{"compound": "bare, unpassivated (0001) surface of the α polymorph of Al2O3", "system": "C atom (bonded to 3 H and N; C-N 1.45 Å; one of 8 alike) of intact adsorbed Ta(NMe2)5, adsorption density 0.73 nm⁻²", "method": "r²SCAN ΔSCF on r²SCAN+rVV10 geometries", "remark": "its lab check passed, but had no case like this; partly dissociated, with a bond stretched by over 18%; at best metastable, as a reacted form is lower", "core-level C 1s binding energy (from the vacuum level of the adsorbate-free surface, calibrated to one measured line) [eV]": 290.63}
{"compound": "non-crystalline SiO2 carrying 4.1 fluorine atoms per nm² of surface", "system": "C atom (bonded to 3 H and C; one of 3 alike) of intact adsorbed (3-aminopropyl)triethoxysilane, adsorption density 0.69 nm⁻²", "method": "r²SCAN ΔSCF on r²SCAN+rVV10 geometries", "remark": "its lab check passed, but had no case like this; one small patch, and a learned potential made the glass; the surface is metastable, as it has a lower form", "core-level C 1s binding energy (from the vacuum level of the adsorbate-free surface, calibrated to one measured line) [eV]": 290.95}
{"compound": "Si(111) slab with every first-layer Si terminated by a single CH3", "system": "surface C atom (bonded to 3 H, and to C of the adsorbate; 0.9 Å above the adsorbate-free surface's top heavy atom) beside reacted CF2 (turned into C2H3F2 (with CH3 from the slab, on Si)), adsorption density 0.87 nm⁻²", "method": "PBEsol ΔSCF on r²SCAN+rVV10 geometries", "remark": "other products may be lower", "core-level C 1s binding energy (from the vacuum level of the adsorbate-free surface, calibrated to one measured line) [eV]": 289.10}
{"compound": "hydroxylated wurtzite ZnO(0001), with 5.6 bridging OH per nm²", "system": "C atom (in C2H5OZn; bonded to 3 H and C) of the adsorbed product of the step O-ZnEt* + H2O2 → O-Zn(OEt)* + H2O (earlier: ZnEt2 binds at O-H and loses Et as C2H6), coverage 0.92 per nm²", "method": "r²SCAN ΔSCF on r²SCAN+rVV10 geometries", "remark": "its lab check passed, but had no case like this; the slab has an unscreened polarization field; the slab's own field lowers the top's lines by roughly 0.2 eV against the substrate's; the product may have lower forms", "core-level C 1s binding energy (from the vacuum level of the adsorbate-free surface, calibrated to one measured line) [eV]": 288.21}
{"compound": "hydroxylated monoclinic HfO2(-111), with 2.3 terminal OH and 2.3 bridging OH per nm²", "system": "C atom (bonded to H, 2 C and Hf; one of 10 alike) of intact adsorbed HfCp2Me2, coverage 0.76 per nm²", "method": "PBEsol ΔSCF on r²SCAN+rVV10 geometries", "remark": "its lab check passed, but had no case like this", "core-level C 1s binding energy (from the vacuum level of the adsorbate-free surface, calibrated to one measured line) [eV]": 290.07}